Simulation summary

ferroelectric LiTaO3 (R3c), P on Ta's site by DD-RSH-CAM → shortest P–O bond length, q = -2 1.61 angstrom, distance of the P atom from the lattice site, charge -2 0.53 angstrom
h-BN (P63/mmc), C on B's site next to C on N's site, at the measured lattice, charge -1, spin 1/2, about C2v symmetry, nucleus: C with 1 C at 1.40 Å and 2 B at 1.48 Å, part of the defect, 1.4 Å from the atom with the most spin by hybrid DFT (HSE06) → A$_{iso}$(¹³C) -27.0 MHz, b(¹³C) (where A∥ = a + 2b) 1.09 MHz, N↑ − N↓ in the atom's Voronoi cell 0.006 electrons, l = 0 projected spin population in the atom's PAW sphere -0.004 electrons, site-projected net spin of p character (PAW sphere) -0.020 electrons
Cl on O's site in amorphous In-Ga oxide (In:Ga = 1:5), at an O site originally bonded to Ga at 1.85 Å, Ga at 1.90 Å, Ga at 1.91 Å by HISS (remark: a learned potential made the glass; not checked against measurements; one site in one model; includes a lasting rearrangement of the glass) → V_O filling energy per ½Cl$_2$ (charge 0 vacant, +1 occupied, ε$_F$ at the CBM, negative if energy is released) -0.91 eV, V_O filling energy per ½Cl$_2$ (charge +2 vacant, +1 occupied, ε$_F$ at the CBM, negative if energy is released) -2.26 eV
wurtzite GaN (P63mc), P on N's site next to a vacancy of Ga, net spin 1 μB at charge -2 and 0 μB at charge -3 by HISS (remark: the same atoms are lower as another defect; such values missed their lab check) → classical (Franck-Condon) emission energy for radiative electron capture at charge -2 0.31 eV, vertical defect-to-conduction-band transition energy, initial charge -3 1.43 eV, vertical photoluminescence energy for hole capture at charge -3 2.63 eV, vertical optical ionization energy, hole to the valence band, initial charge state -2 3.75 eV
gaseous SOBr2, name: thionyl bromide by binary-encounter-Bethe (BEB) theory on G0W0 levels//ωB97X-D3(BJ) (remark: not checked against measurements) → electron energy E$_{max}$ at peak ionization cross section 69 eV
IrCl(CO)$_3$ on Cl-precovered Ir(111) (6.8 Cl/nm²), slab cell with a surface area of 1.03 nm² by rev-vdW-DF2 (remark: this method missed its lab check on clean surfaces; it may split as it lands) → ΔE$_{ads}$ relative to the clean surface (positive = weaker adsorption) 1.61 eV
amorphous indium-gallium oxide (1:1 In:Ga), In atom (bonded to 5 O; 3.41 Å from the defect) at an O vacancy holding one H (charge -1; as H on metal; the missing O was bonded to 2 In and 1 Ga; nearest metals Ga at 1.9 Å, In at 2.3 Å, In at 2.5 Å, In at 3.6 Å and Ga at 3.7 Å) by DFT (r2SCAN) (remark: not checked against measurements; a learned potential made the glass; it may ionize in a larger cell; metals trap two of the electrons, and in HSE06 such forms are almost never as stable as charge +1; without the cell's charged background, about 0.2 eV higher per unit of positive charge; with the core hole its sign may differ) → ΔE$_B$(In 1s, initial state) with respect to the pristine-film In average -0.22 eV, initial-state indium 1s core-electron binding energy minus that of the same atom without the defect -0.18 eV
wurtzite-phase ZnS, stress-free, lowest unconstrained path found for polarization reversal in 48 formula units by HSE06 on r²SCAN+rVV10 geometries → computed electronic band gap (at the transition state) 3.5 eV
near-interface Hf_Si in the Si$_4$O$_5$N$_2$/Si(001) system, 1.7 Å into the amorphous Si4O5N2 from interface 2, at a site bonded to 1 N + 3 O, Fermi level at the VBM of Si, against hcp Hf and Si by HISS (remark: one site in one model; a hybrid's energy for a metal is a doubtful reference; not checked against measurements) → formation energy of the defect with charge q = 0 -0.04 eV
AlAs (F-43m), under equibiaxial tensile strain in the (110) plane, relaxed along the normal by DFT (r2SCAN) → Al-As bond length (most elongated bond) under a biaxial strain of 0% 2.457 angstrom, Al-As bond length (most elongated bond) under a biaxial strain of 0.8% 2.471 angstrom, Al-As bond length (most elongated bond) under a biaxial strain of 2% 2.494 angstrom, Al-As bond length (most elongated bond) under a biaxial strain of 4% 2.534 angstrom, Al-As bond length (most elongated bond) under a biaxial strain of 6% 2.578 angstrom, Al-As bond length (most elongated bond) under a biaxial strain of 8% 2.625 angstrom
WCl5 adsorbed on bare rutile SnO2(110), coverage 0.78 per nm², reacted: split into WCl4 (on O and Sn) and Cl (on Sn), 1 W-Cl bond opened by rev-vdW-DF2//r²SCAN+rVV10 (remark: not checked against measurements; electrons probably enter the slab's conduction band, so it's sensitive to the cell and method; depends on the slab's thickness; other products may be lower) → reactive adsorption energy E$_{ads}$ vs. gas-phase adsorbate (more negative = stronger binding) -3.23 eV
m-HfO$_2$, Ba at the Hf position adjacent to C at the O position, most favourable atomic arrangement for each defect charge by hybrid DFT (HSE06) (remark: not checked against measurements) → minimum principal component of the elastic dipole tensor, charge state +2, Fermi level at the valence band maximum (positive for expansion) 16.3 eV, middle principal elastic dipole moment at charge +2, Fermi level at VBM (sign convention: positive expands the crystal) 24.8 eV, largest elastic dipole eigenvalue at charge +2, Fermi energy at the valence-band maximum (positive if the lattice expands) 35.4 eV
4H-SiC (P63mc), S on C's site next to interstitial N, 4H polytype, charge 0, spin 1/2, on the hexagonal site of C, about C1 symmetry, nucleus: N with 1 S at 1.59 Å and 2 Si at 1.71 to 1.73 Å, part of the defect, 3.07 Å from the atom with the most spin by DD-PBE0 on HSE06 geometries (remark: this charge is never the stable one; the sign means little, as η is near 1) → quadrupolar coupling constant C$_Q$ for nitrogen-14 3.34 MHz
monoclinic (P21/c) Hf$_{0.5}$Zr$_{0.5}$O$_2$ where Y occupies 12.5% of the cation sites and F occupies 6.25% of the anion sites, zero stress, one Hf$_{14}$Zr$_{14}$Y$_4$O$_{60}$F$_4$ special quasirandom structure (SQS) by DFT (r2SCAN) (remark: not checked against measurements) → shortest axis of the pseudocubic unit cell 5.193 angstrom, b$_{pc}$ (a$_{pc}$ ≤ b$_{pc}$ ≤ c$_{pc}$) 5.223 angstrom, longest pseudocubic lattice parameter 5.356 angstrom
C (Fd-3m), substitutional Be adjacent to substitutional Si, charge -1, spin 1/2, about C3v symmetry, nucleus: C with 4 C at 1.53 to 1.55 Å, 4.95 Å from the atom with the most spin, mean of 3 alike by hybrid DFT (HSE06) → ¹³C hyperfine tensor eigenvalue with the smallest absolute value 16.4 MHz, principal ¹³C hyperfine coupling constant of intermediate magnitude 16.7 MHz, largest-magnitude principal value of the ¹³C hyperfine tensor 22.3 MHz, part of the ¹³C hyperfine constant a$_{iso}$ due to core-electron spin polarization -1.49 MHz
TS for inward diffusion of O at Si-terminated TaSi$_2$(10-12), O adlayer at 9.8 atoms nm⁻², 10 per cell, its weakest-bound atom between the most stable site no deeper than 2.15 Å and the most stable site 2.15–4.3 Å deep, other adatoms left on the surface by rev-vdW-DF2 (remark: the saddle leads to a state with a displaced host atom) → vibrational wavenumber of O in the frozen host (lower of two modes normal to the path) 363 1/cm, frequency ν of the stiffer of the two O vibrations perpendicular to the diffusion path, host held fixed 604 1/cm
Al$_2$Cu (I4/mcm), free-standing 3.11 nm thick (110) film, 29 atomic planes, both surfaces truncated at the Al plane 1.35 Å above the next Al plane, ordered array of 4.9 N adatoms per nm² on the upper surface, current in the [001] direction at 300 K by RPBE on rescaled r²SCAN geometries (remark: not checked against measurements) → Sharvin conductance per unit width 25.4 G₀/nm, conductance per unit cross-section in the ballistic limit 0.619 ×10¹⁵ S/m², bulk-normalized ballistic conductance per area 0.549, CRTA conductivity divided by the bulk value at identical τ 0.381, fraction of the adsorbate-free film's ballistic conductance along the same lattice direction 0.700
m-ZrO$_2$, W at the Zr position, charge 0, spin 1, about C1 symmetry, nucleus: O with 2 Zr at 2.05 to 2.13 Å and 1 W at 2.06 Å, 2.06 Å from the atom with the most spin by r²SCAN on HSE06 geometries → electric quadrupole interaction constant eQV_zz/h of O-17 -2.72 MHz, N↑ − N↓ in the atom's Voronoi cell 0.083 electrons
CH$_3$ adsorbate on the Co/Si-terminated CoSi(100) surface carrying 1.9 C2H5C5H4 per nm², slab cell with a surface area of 1.56 nm² by rev-vdW-DF2 (remark: this method missed its lab check on clean surfaces) → energy of adsorption (negative = exothermic) -2.23 eV
hydroxylated α-Al$_2$O$_3$ (0001) with a bridging OH density of 15.3 nm⁻², reaction O-H* + Sn(OMe)4 → O-Sn(OMe)3* + MeOH (first ligand exchange), A$_{cell}$ = 1.37 nm² by r²SCAN+rVV10 → vacuum-referenced highest occupied level of the reacted slab once any volatile product has desorbed -6.15 eV, position of the reacted slab's lowest empty electronic state relative to E$_{vac}$ after release of any product gas -1.06 eV, change in outward dipole moment per cell from the pre-reaction to the post-reaction surface (any gaseous product removed) -0.46 e Å
the aqueous cleavage of the Si-C bond of SiF3-CH2OH (a cluster model of a low-k film, as made or after a plasma) by HF2⁻, 3 further explicit waters, etchant at 1 mol/L, associative path by LC-ωPBE-D3(BJ)/SMD//B3LYP-D4 (remark: this method missed its lab check; the change with temperature is unreliable) → log10 of the reaction rate per bond in 1/s from the Eyring equation at 80 °C with 1 M etchant -3.8
reaction Pt(CH3)3(Cp)* → Pt(CH3)3* + (Cp)* on Si-terminated PtSi(011) (axes b < a < c) precovered with 5.7 Cl per nm², slab cell with a surface area of 1.58 nm² by harmonic transition-state theory on r²SCAN+rVV10//rev-vdW-DF2 (remark: the same calculation in rev-vdW-DF2 missed its lab check on clean surfaces' barriers; the surface itself rearranges; the layer rearranges into a higher form than its reference, and a lower one may exist; DFT didn't follow the whole path; may be too fast, as any rise to the separated fragments isn't counted) → log10 of the forward rate constant in s⁻¹ at 200 °C 0.1, log10 of the forward rate constant in s⁻¹ at 300 °C 2.2, log10 of the forward rate constant in s⁻¹ at 400 °C 3.6, decadic logarithm of the reactive sticking coefficient at 300 °C in the absence of blocking by the layer -11.7
amorphous Ga-Zn oxide (Ga:Zn = 1:2), Ga atom (with a share of the trapped electrons; neighbours O at 1.88, 1.95 and 1.97 Å; nearest metal Zn at 2.40 Å; 5.83 Å from the defect) at interstitial H (charge -1; as a hydroxyl; nearest metals Zn at 2.2 Å, Zn at 2.4 Å, Zn at 2.5 Å, Zn at 2.6 Å and Zn at 2.7 Å) by DFT (r2SCAN) (remark: a learned potential made the glass; metals trap two of the electrons, and in HSE06 such forms are almost never as stable as charge +1; includes a lasting rearrangement of the glass) → change in s-orbital occupation in the atomic sphere relative to the same atom in the defect-free structure 0.15
gaseous AlMe2(NC4H8), name: dimethyl(pyrrolidino)aluminium by G0W0@ωB97X-D3(BJ)//ωB97X-D3(BJ) → ionisation energy of occupied level 1, counted from the highest, degenerate levels grouped 8.4 eV